Ge2InScTe5 in P-3m1 was studied in rev-vdW-DF2, where its enthalpy of formation equals -0.4 eV per atom.

Within mBJ, InGa₄AlN₆ in P3m1 is found to have a theoretical band gap of 1.9 eV.